[r²SCAN] trigonal CaBa2Sb2 (P-3m1): bulk modulus = 29 GPa